Computed values

| compound | system | functional | remark | change in adsorption energy from the clean surface (positive if weaker) [eV] |
|---|---|---|---|---|
| Ni(iPr-amd)2 adsorbed on Ni/Si-terminated NiSi(111) precovered with 3.9 CH3 per nm² | 1.54 nm² cell, iPr-amd: N,N'-diisopropylacetamidinate | RPBE//rev-vdW-DF2 | the same calculation in rev-vdW-DF2 missed its lab check on clean surfaces; an adsorbed state may be short-lived; it binds differently on the clean surface | 0.85 |
| HCOO adsorbed on Mo(110) precovered with 2.9 (CH3)3CN per nm² | 1.75 nm² cell | r2SCAN+rVV10//rev-vdW-DF2 | the same calculation in rev-vdW-DF2 missed its lab check on clean surfaces; the clean surface's cell may differ in width | 0.15 |
| CH3CH(CH3)OH adsorbed on Ir(111) precovered with 1.9 hfac per nm² | 1.61 nm² cell, hfac: hexafluoroacetylacetonate | r2SCAN+rVV10//rev-vdW-DF2 | the same calculation in rev-vdW-DF2 missed its lab check on clean surfaces; the clean surface's cell may differ in width | -0.29 |
| OH adsorbed on Rh(211) precovered with 1.7 hfac per nm² | 1.78 nm² cell, hfac: hexafluoroacetylacetonate | RPBE//rev-vdW-DF2 | the same calculation in rev-vdW-DF2 missed its lab check on clean surfaces; the layer has a lower arrangement that the search missed; the search may have missed a lower arrangement of the layer; the clean surface's cell may differ in width | 0.00 |